Computed values

Within RPBE//r2SCAN+rVV10, the reaction C8H10N* + H2O → PhNMe2 + OH* at a full inhibitor layer of N,N-dimethylaniline (bound by PhNMe2 → C8H10N* + ½ H2; 1.9 per nm²) on bare ruthenium(0001) (supercell area of 1.57 nm²) (remark: r2SCAN+rVV10 missed its lab check on layers' densities and losses; a higher saddle may lie on the way) is found to have a reaction barrier from the adsorbed state of 1.29 eV and an apparent activation energy relative to the separated reactants of 1.37 eV. Within optB88-vdW//r2SCAN+rVV10, the reaction Hf(NMe2)4 → C8H23HfN4* + H* (by C-H scission; Hf(NMe2)4 = tetrakis(dimethylamido)hafnium) at a full inhibitor layer of phenylphosphonic acid (bound by PhPO3H2 → PC6H6O3* + ½ H2; 2.0 per nm²), less one molecule per cell, on bare tungsten(110) (supercell area of 1.48 nm²) (remark: not checked against measurements) is found to have an apparent activation energy relative to the separated reactants of -1.74 eV, a reaction barrier from the adsorbed state of 0.35 eV, a ΔE‡ shift of the TS level by the inhibitor (inhibited − uninhibited, best site on each) of 1.19 eV and a final-state energy with products adsorbed, relative to reactants at infinite separation of -2.35 eV. The reaction Ru(EtCp)* + H2 → RuH(EtCp)* + H* (with that H on an atom that held the fragment) on amorphous WO3 with 4.1 OH per nm² (a model of tungsten's native oxide), carrying the product of O-H* + Ru(EtCp)(dmpd) → O-Ru(EtCp)* + Hdmpd (supercell area of 1.46 nm²) was studied in r2SCAN+rVV10 (remark: not checked against measurements; one patch of a glass that a learned potential made; the adsorbed and transition states count from slightly different forms of the surface; the precursor's own reaction is doubtful; the reference surface relaxed to a lower form), where its reaction barrier from the adsorbed state equals 1.31 eV. Within transition-state theory on rev-vdW-DF2//r2SCAN+rVV10, the reaction O-H* + Zr(NMe2)4 → O-Zr(NMe2)3* + HNMe2 (Zr(NMe2)4 = tetrakis(dimethylamido)zirconium) at a full inhibitor layer of butanethiol (bound by BuSH + OH* → C4H9S* + H2O; 3.0 per nm²) on hydroxylated (-111) surface of monoclinic ZrO2, with 4.5 bridging OH groups per nm² (at a gas pressure of 10 Pa, in a 1.33 nm² simulation cell) (remark: not checked against measurements; an unconfirmed saddle; other bonds change too; the true top may be higher; with estimated vibrations) is found to have a base-10 logarithm of the unimolecular rate constant from the adsorbed state in s⁻¹ at 250 °C of 12.8 and a base-10 logarithm of the reactive sticking coefficient, 250 °C of -8.1. The reaction OMe* + RuO4 → RuO4(OMe)* (bound by one of its O in the place of that OMe) on OCH3-functionalized α-cristobalite SiO2(101) (4.9 groups nm⁻²) (supercell area of 1.63 nm²) was studied in ωB97M-V//r2SCAN+rVV10 (remark: not checked against measurements; its electronic state is in doubt), where its final-state energy with products adsorbed, relative to reactants at infinite separation equals 0.89 eV. Within HSE06-D3(BJ)//r2SCAN+rVV10, tricarbonyl(trimethylenemethane)ruthenium adsorbed on a full inhibitor layer of 1,2-ethanedithiol (bound by ethanedithiol + NH2* → C2H5S2* + NH3; 3.4 per nm²) on a-Si3N4 slab terminated by NH2 (4.3 nm⁻²) and NH (4.3 nm⁻²) (supercell area of 1.16 nm²) (remark: not checked against measurements; one patch of a glass that a learned potential made; the reference layer relaxed to a lower form; the slab has a lower form) is found to have a molecular adsorption energy, E(surface + molecule) − E(surface) − E(molecule) of -0.57 eV. The reaction O-[C4H12NSi]* + MoCl5 → O-MoCl4* + [C4H12NSi]Cl at a full inhibitor layer of bis(dimethylamino)dimethylsilane (bound by SiMe2(NMe2)2 + H* → SiC4H12N* + C2H7N; 1.7 per nm²), less one molecule per cell, on a-HfO2 with a surface OH coverage of 6.7 per nm² (at a gas pressure of 10 Pa, in a 1.19 nm² simulation cell) was studied in transition-state theory on rev-vdW-DF2//r2SCAN+rVV10 (remark: not checked against measurements; its electronic state is in doubt; one patch of a glass that a learned potential made; with estimated vibrations), where its log10 of the net rate per site in s⁻¹ at 250 °C, for this reaction in the absence of competing ones equals -3.0, its log10 of the net rate per site in s⁻¹ at 400 °C, for this reaction in the absence of competing ones equals -2.7 and its log10 of the net rate per site in s⁻¹ at 550 °C, for this reaction in the absence of competing ones equals -2.6. Si(NCO)4 adsorbed on a full inhibitor layer of aniline (bound by aniline → C6H6N* + ½ H2; 2.6 per nm²), less one molecule per cell, on bare molybdenum(110) (at a gas pressure of 10 Pa, in a 1.54 nm² simulation cell) was studied in transition-state theory on r2SCAN+rVV10 (remark: not checked against measurements; with estimated vibrations), where its log10 of the equilibrium fractional coverage by the intact molecule at 250 °C, ignoring reactions equals 0.0. Within r2SCAN+rVV10, the reaction Ru(EtCp)(NC4H4) → Ru(EtCp)* + NC4H4* (Ru(EtCp)(NC4H4) = (ethylcyclopentadienyl)(pyrrolyl)ruthenium) at a full inhibitor layer of aniline (bound by aniline → C6H6N* + ½ H2; 5.4 per nm²), less one molecule per cell, on bare copper(111) (supercell area of 1.48 nm²) (remark: not checked against measurements; a higher saddle may lie on the way; a surface atom is drawn up, over an unknown barrier; from a constrained structure, not a true saddle) is found to have an apparent activation energy relative to the separated reactants of 2.26 eV, a reaction barrier from the adsorbed state of 2.86 eV and a ΔE‡ shift of the TS level by the inhibitor (inhibited − uninhibited, best site on each) of 2.53 eV. Within RPBE//r2SCAN+rVV10, MoCl5 adsorbed on bare W2N(001) isostructural with tetragonal β-Mo2N (supercell area of 1.46 nm²) (remark: not checked against measurements; its electronic state is in doubt; the slab has a lower form) is found to have a molecular adsorption energy, E(surface + molecule) − E(surface) − E(molecule) of -5.16 eV. Within transition-state theory on optB88-vdW//r2SCAN+rVV10, the reaction RuCpEt(CO)2 → Ru(C5H5)Et(CO)* + CO* (RuCpEt(CO)2 = dicarbonyl(cyclopentadienyl)(ethyl)ruthenium) at a full inhibitor layer of acetylacetone (enol) (bound by Hacac → C5H7O2* + ½ H2; 3.4 per nm²) on bare TiN(100) (1.78 nm² cell, gas at 10 Pa) (remark: not checked against measurements; from a constrained structure, not a true saddle; its electronic state is in doubt; with estimated vibrations) is found to have an activation energy for reaction out of the adsorbed state from the Arrhenius equation at 250 °C of 4.09 eV and a base-10 logarithm of the unimolecular rate constant from the adsorbed state in s⁻¹ at 250 °C of -27.4. The reaction O-[C8H11O2Si]* + MoCl5 → O-MoCl4* + [C8H11O2Si]Cl at a full inhibitor layer of trimethoxy(phenyl)silane (bound by SiPh(OMe)3 + H* → SiC8H11O2* + CH4O; 1.8 per nm²), less one molecule per cell, on a-Al2O3 with a surface OH coverage of 7.2 per nm² (at a gas pressure of 10 Pa, in a 1.11 nm² simulation cell) was studied in transition-state theory on optB88-vdW//r2SCAN+rVV10 (remark: not checked against measurements; an unconfirmed saddle; one patch of a glass that a learned potential made; the slab has a lower form; with estimated vibrations), where its base-10 logarithm of the unimolecular rate constant from the adsorbed state in s⁻¹ at 400 °C equals 3.5. Within HSE06-D3(BJ)//r2SCAN+rVV10, the reaction Si-H* + Hf(NEtMe)4 → Si-NEtMe* + HfH(NEtMe)3 (Hf(NEtMe)4 = tetrakis(ethylmethylamido)hafnium) on (110) face of silicon in which every outermost atom carries one hydrogen atom (supercell area of 1.25 nm²) (remark: not checked against measurements) is found to have a reaction energy to the fully separated products, referenced to the separated reactants of 0.57 eV. The reaction O-H* + MoCl5 → O-MoCl4* + HCl at a full inhibitor layer of acetic acid (bound by AcOH + OH* → C2H3O2* + H2O; 4.1 per nm²), less one molecule per cell, on amorphous MoO3 with 4.1 OH per nm² (a model of molybdenum's native oxide) (1.46 nm² cell) was studied in optB88-vdW//r2SCAN+rVV10 (remark: not checked against measurements; a structure isn't fully relaxed; from a constrained structure, not a true saddle; one patch of a glass that a learned potential made; the products lie above the transition state; the reference layer relaxed to a lower form), where its apparent activation energy relative to the separated reactants equals -0.65 eV and its ΔE‡ shift of the TS level by the inhibitor (inhibited − uninhibited, best site on each) equals -0.21 eV.